Calculated properties

1. a-Al2O3 (7.2 OH/nm²), reaction O-H* + Mo(PhEt)2 → O-Mo(PhEt)(PhEt·H)* (Mo(PhEt)2 = bis(ethylbenzene)molybdenum) at a full inhibitor layer of bis(dimethylamino)dimethylsilane (bound by SiMe2(NMe2)2 + H* → SiC4H12N* + C2H7N; 1.8 per nm²), less one molecule per cell,, 1.11 nm² supercell, gas pressure 10 Pa: transition-state theory on optB88-vdW//r2SCAN+rVV10 (remark: not checked against measurements; an unconfirmed saddle; crowded by its periodic images; one patch of a glass that a learned potential made; the product can fall back, so it assumes a further step that takes 1 s; the slab has a lower form; with estimated vibrations) log10(net TOF / s⁻¹) at 150 °C, without competing reactions -14.5, log10(net TOF / s⁻¹) at 250 °C, without competing reactions -12.2, log10(net TOF / s⁻¹) at 350 °C, without competing reactions -12.5
2. Si (elemental silicon), substitutional Se atom, total magnetization (μB): 1 for q = +1, 0 for q = 0: hybrid DFT (HSE06) (remark: from an extrapolated curve; such barriers missed their lab check, and real ones can be far lower) classical electron-capture energy barrier from the crossing of the configuration-coordinate curves, initial charge +1 0.91 eV
3. C (carbon) [Fd-3m], interstitial H paired with the vacancy, spin-1/2 center with charge -2, near-Cs symmetry: DD-PBE0 on HSE06 geometries total spin population on the C atoms 0.95 electrons, total spin population on the H atoms 0.04 electrons
4. MoP [P-6m2], free-standing 0.65 nm thick (11-20) film, 4 atomic layers: PBEsol on rescaled r2SCAN geometries (remark: not checked against measurements) energy per atom relative to the bulk crystal at 0 K 0.734 eV/atom, effective surface energy γ_eff at 0 K (excess energy per nominal area) 2.67 J m-2